Computed values

Compound & Space group & Case & Functional & Remark & Result \\
\hline
wurtzite aluminium nitride & P6$_{3}$mc & boron–hydrogen defect pair (B$_{\mathrm{Al}}$–H$_{\mathrm{i}}$), charge 0, spin 1/2, about Cs symmetry, nucleus: Al with 4 N at 1.89 to 1.96 Å, 3.28 Å from the atom with the most spin & HSE06 & this charge is never the stable one & aluminum-27 nuclear quadrupole coupling eQV_zz/h -3.22 MHz; nuclear quadrupole coupling asymmetry η 0.26; N↑ − N↓ in the atom's Voronoi cell 0.020 electrons; net s-electron spin within the atom's projector augmented-wave sphere 0.007 electrons; atomic p spin population ρ$_{p}$ (PAW sphere) 0.008 electrons; d-orbital spin population in the atom's PAW sphere 0.001 electrons \\
α-Al2O3 & R-3c & C on Al's site next to Hf on Al's site, charge +1, spin 1/2, about C3 symmetry, nucleus: Al with 6 O at 1.84 to 1.96 Å, 2.95 Å from the atom with the most spin, mean of 3 alike & DD-PBE0 on HSE06 geometries & this charge is never the stable one & aluminum-27 nuclear quadrupole coupling eQV_zz/h 5.45 MHz; N↑ − N↓ in the atom's Voronoi cell 0.003 electrons \\